Calculated properties

low-density a-InGaZnO<sub>4</sub> (ρ = 4.75 g/cm³), In atom (bonded to 5 O and 1 H; to 5 O without the defect; 2.04 Å from the defect) at an O vacancy holding one H (charge +1; as H on metal; the missing O was bonded to 2 In, 1 Ga and 1 Zn; nearest metals Ga at 2.0 Å, In at 2.0 Å, In at 2.5 Å, Zn at 2.8 Å and Zn at 3.5 Å)
functional: r²SCAN
remark: such values missed their lab check, which had only other elements; a learned potential made the glass
¹¹⁵In quadrupolar coupling constant C_Q: 331 MHz
electric field gradient asymmetry parameter: 0.46